Simulation summary

According to DFT-LDA, BiSb3Se2Te4 in Cm (remark: doubtful) has a harmonic average of the effective mass of holes over crystal directions of 0.291 m_0.
According to DFT (PBEsol), a nitrogen dopant on an oxygen site (site 4 of 4) in orthorhombic Ta2MgO6 in #31 (sublattice concentration 1/24) has a net spin magnetic moment per cell of 1 μB.
At the PET-OMat-S (machine-learned potential) level, orthorhombic CoCd3Se4 in #38 shows an elastic Debye temperature θ_D of 199.9 K.
According to r²SCAN+D3(BJ), orthorhombic TlRbTe in #62 (remark: doubtful: it includes the strain energy of another functional's geometry) has a ΔE_f of -0.80 eV/atom.
At the PET-OMat-S (machine-learned potential) level, the (100) monoclinic AlMo2Li3O6 surface in #12 (13.5 Å thick layer) shows a surface formation energy of 1.41 J/m2.
At the r²SCAN+D3(BJ)-ATM level, a neutral Ga vacancy in a sheet of InGaSe2 (48-atom cell) (remark: doubtful) shows a net spin magnetic moment per cell of 1 μB.
According to r2SCAN meta-GGA, I substituting for Te (next to 4 Cd) in MgCdZnTe3 in P3m1 (1 in 18) has a calculated max. energy gap near E_F of 1.430 eV and a calculated energy gap between occupied and unoccupied states of 0.000 eV.
At the WC level, rhombohedral WSSe in #160 shows a harmonic average of the effective mass of holes over crystal directions of 0.683 m_0.
According to DFT (PBEsol), a germanium dopant on an antimony site in trigonal Mg2CaSb2 in #164 (25% Ge substitution) has a cell length a of 4.587 Å, a c of 7.354 Å, an average distance from the dopant site to its 7 nearest neighbors of 2.902 Å and a relative change in volume per atom of -3.815 %.
At the MACE-MPA-0 (machine-learned potential) level, a neutral silicon-on-germanium antisite (site 4 of 4) in monoclinic Ge4Si in #12 (Si-rich limit, 30-atom supercell) shows a defect formation energy of 0.02 eV.
According to DFT (PBE), trigonal WNbCN in #156 has a density of electronic states g(E) within roughly 0.4 eV on either side of the Fermi level of 0.407 states/eV per atom.
At the DFT (PBE) level, a neutral O vacancy in CdO in F-43m (32-atom cell) shows a mean outward NN displacement Δr around the defect of -0.203 Å and a maximum host-atom displacement of 0.203 Å.
At the PBE+D3(BJ) level, a carbon dopant on a nitrogen site (site 4 of 4) in rhombohedral Ge2SiN4 in #160 (12.5% C substitution) (remark: doubtful) shows a net spin magnetic moment per cell of 0.267 μB and a largest atomic spin magnetic moment of 0.074 μB.
According to r2SCAN meta-GGA, a fluorine dopant on an oxygen site (next to 4 Mg and 2 Zn) in monoclinic ZnMg5O6 in #12 (sublattice concentration 1/12) has a cell length a of 15.65 Å, a unit-cell parameter b of 2.994 Å, a c of 5.213 Å, an average distance from the dopant site to its 6 nearest neighbors of 2.228 Å and a relative change in volume per atom of 3.361 %.
According to SevenNet-0 (machine-learned potential), monoclinic Zn3MgO4 in #8 has a mean atomic volume of 12.4 Å³/atom.
According to DFT (PBEsol), the (11-20) trigonal SnCdSrH2 surface in #156 (9.5 Å thick layer) has a slab thickness between the outermost nuclei of 8.988 Å and a shortest interatomic distance of 1.808 Å.